DFT-r2SCAN predicts that a random alloy of Ta1.25Nb0.75O5 (space group C2/c) has an average first-neighbour Ta–O interatomic distance of 2.00 Å and an average first-neighbour Nb–O interatomic distance of 2.01 Å.
DFT-r2SCAN gives a random alloy of BaNb0.25Ti0.75O3 (space group Pm-3m) an average first-neighbour Nb–O interatomic distance of 2.01 Å and an average first-neighbour Ti–O interatomic distance of 2.01 Å.
r2SCAN+rVV10 gives a random alloy of Pb0.75Cr0.25S (space group Fm-3m) an average first-neighbour Pb–S interatomic distance of 2.98 Å and an average first-neighbour Cr–S interatomic distance of 2.68 Å.
DFT-r2SCAN gives a random alloy of Fe0.75Mo0.25 (space group Im-3m) an average Fe–Fe nearest-neighbor distance of 2.52 Å, an average first-neighbour Fe–Mo interatomic distance of 2.57 Å and an average Mo–Mo nearest-neighbor distance of 2.58 Å.
DFT-r2SCAN gives a random alloy of BaAl2Ge1.5Si0.5 (space group I4/mmm) an average first-neighbour Al–Ge interatomic distance of 2.58 Å and an average first-neighbour Al–Si interatomic distance of 2.54 Å.
DFT-r2SCAN gives a random alloy of Cu0.733Pd0.267RhO2 (space group R-3m) an average first-neighbour Cu–O interatomic distance of 1.85 Å and an average first-neighbour Pd–O interatomic distance of 1.97 Å.
r2SCAN+rVV10 gives a random alloy of LaCo0.25Ru0.75Si (space group P4/nmm) an average first-neighbour Co–Si interatomic distance of 2.36 Å and an average first-neighbour Ru–Si interatomic distance of 2.41 Å.
DFT-r2SCAN predicts that a random alloy of Ta0.75Zr2.25AlC2 (space group P6_3/mmc) has an average first-neighbour Ta–C interatomic distance of 2.23 Å and an average first-neighbour Zr–C interatomic distance of 2.31 Å.
r2SCAN+rVV10 predicts that a random alloy of Mo0.639W0.361Se2 (space group P6_3/mmc) has an average first-neighbour Mo–Se interatomic distance of 2.53 Å and an average first-neighbour W–Se interatomic distance of 2.53 Å.
r2SCAN+U predicts that a random alloy of Ta2V0.083Ni0.917O6 (space group P4_2/mnm) has an average first-neighbour V–O interatomic distance of 2.11 Å and an average first-neighbour Ni–O interatomic distance of 2.09 Å.
r2SCAN+U gives a random alloy of NiTa1.5Sb0.5O6 (space group P4_2/mnm) an average first-neighbour Ta–O interatomic distance of 1.99 Å and an average first-neighbour Sb–O interatomic distance of 1.98 Å.
DFT-r2SCAN gives a random alloy of Pt1.5Pd0.5Al3 (space group P-3m1) an average Pt–Pt nearest-neighbor distance of 2.98 Å, an average first-neighbour Pt–Pd interatomic distance of 2.95 Å, an average first-neighbour Pt–Al interatomic distance of 2.60 Å, an average Pd–Pd nearest-neighbor distance of 2.93 Å and an average first-neighbour Pd–Al interatomic distance of 2.60 Å.
r2SCAN+U gives a random alloy of Co0.25Zn0.75PtF6 (space group R-3) an average first-neighbour Co–F interatomic distance of 2.02 Å and an average first-neighbour Zn–F interatomic distance of 2.02 Å.
DFT-r2SCAN predicts that a random alloy of Hf2Ge0.5Si0.5 (space group I4/mcm) has an average first-neighbour Hf–Ge interatomic distance of 2.82 Å, an average first-neighbour Hf–Si interatomic distance of 2.80 Å, an average Ge–Ge nearest-neighbor distance of 2.65 Å, an average first-neighbour Ge–Si interatomic distance of 2.61 Å and an average Si–Si nearest-neighbor distance of 2.57 Å.
DFT-r2SCAN gives a random alloy of Ag1.25Cu0.75CdSiS4 (space group Pmn21) an average first-neighbour Ag–S interatomic distance of 2.53 Å and an average first-neighbour Cu–S interatomic distance of 2.33 Å.
r2SCAN+U predicts that a random alloy of Ta2V0.75Mg0.25O6 (space group P4_2/mnm) has an average first-neighbour V–O interatomic distance of 2.12 Å and an average first-neighbour Mg–O interatomic distance of 2.10 Å.
DFT-r2SCAN gives a random alloy of Ni1.5Cu1.5Pt (space group Pm-3m) an average Ni–Ni nearest-neighbor distance of 2.57 Å, an average first-neighbour Ni–Cu interatomic distance of 2.60 Å, an average first-neighbour Ni–Pt interatomic distance of 2.58 Å, an average Cu–Cu nearest-neighbor distance of 2.59 Å and an average first-neighbour Cu–Pt interatomic distance of 2.59 Å.
DFT-r2SCAN gives a random alloy of BaAl2Ge0.5Si1.5 (space group I4/mmm) an average first-neighbour Al–Ge interatomic distance of 2.58 Å and an average first-neighbour Al–Si interatomic distance of 2.54 Å.
r2SCAN+rVV10 predicts that a random alloy of HfSe1.125S1.875 (space group P2_1/m) has an average first-neighbour Hf–Se interatomic distance of 2.74 Å, an average first-neighbour Hf–S interatomic distance of 2.67 Å, an average Se–Se nearest-neighbor distance of 2.35 Å, an average first-neighbour Se–S interatomic distance of 2.22 Å and an average S–S nearest-neighbor distance of 2.08 Å.
DFT-r2SCAN predicts that a random alloy of In0.867Y0.133N (space group P63mc) has an average first-neighbour In–N interatomic distance of 2.17 Å and an average first-neighbour Y–N interatomic distance of 2.24 Å.
DFT-r2SCAN predicts that a random alloy of TiIr2.25Zn0.75 (space group Pm-3m) has an average first-neighbour Ti–Ir interatomic distance of 2.71 Å, an average first-neighbour Ti–Zn interatomic distance of 2.78 Å, an average Ir–Ir nearest-neighbor distance of 2.73 Å, an average first-neighbour Ir–Zn interatomic distance of 2.70 Å and an average Zn–Zn nearest-neighbor distance of 2.75 Å.
DFT-r2SCAN predicts that a random alloy of PdTe0.25Sb0.75 (space group P63/mmc) has an average first-neighbour Pd–Te interatomic distance of 2.81 Å and an average first-neighbour Pd–Sb interatomic distance of 2.76 Å.
DFT-r2SCAN gives a random alloy of Ba2Sn0.5Zr0.5O4 (space group I4/mmm) an average first-neighbour Sn–O interatomic distance of 2.08 Å and an average first-neighbour Zr–O interatomic distance of 2.10 Å.
DFT-r2SCAN predicts that a random alloy of Mg2Ge0.943C0.057 (space group Fm-3m) has an average first-neighbour Mg–Ge interatomic distance of 2.75 Å and an average first-neighbour Mg–C interatomic distance of 2.57 Å.
r2SCAN+rVV10 gives a random alloy of Bi1.833Eu0.167Te3 (space group R-3m) an average first-neighbour Bi–Te interatomic distance of 3.16 Å and an average first-neighbour Eu–Te interatomic distance of 3.19 Å.
DFT-r2SCAN predicts that a random alloy of Sc0.5Zr0.5Au3 (space group Pmmn) has an average first-neighbour Sc–Au interatomic distance of 2.94 Å and an average first-neighbour Zr–Au interatomic distance of 2.95 Å.
DFT-r2SCAN gives a random alloy of Cu2Zn0.5Fe0.5SiS4 (space group Pmn2_1) an average first-neighbour Zn–S interatomic distance of 2.35 Å and an average first-neighbour Fe–S interatomic distance of 2.34 Å.
r2SCAN+rVV10 predicts that a random alloy of WS1.485Te0.515 (space group R3m) has an average first-neighbour W–S interatomic distance of 2.41 Å and an average first-neighbour W–Te interatomic distance of 2.71 Å.
DFT-r2SCAN gives a random alloy of Ni0.5Pd0.5Si (space group Pnma) an average Ni–Ni nearest-neighbor distance of 2.77 Å, an average first-neighbour Ni–Pd interatomic distance of 2.79 Å, an average first-neighbour Ni–Si interatomic distance of 2.39 Å, an average Pd–Pd nearest-neighbor distance of 2.82 Å and an average first-neighbour Pd–Si interatomic distance of 2.48 Å.
DFT-r2SCAN predicts that a random alloy of Hf0.25Zr0.75B2 (space group P6/mmm) has an average first-neighbour Hf–B interatomic distance of 2.53 Å and an average first-neighbour Zr–B interatomic distance of 2.54 Å.
r2SCAN+rVV10 gives a random alloy of AgIn0.9Ga0.1Te2 (space group I-42d) an average first-neighbour In–Te interatomic distance of 2.81 Å and an average first-neighbour Ga–Te interatomic distance of 2.64 Å.
DFT-r2SCAN gives a random alloy of In0.633Sc0.367N (space group P6_3mc) an average first-neighbour In–N interatomic distance of 2.16 Å and an average first-neighbour Sc–N interatomic distance of 2.11 Å.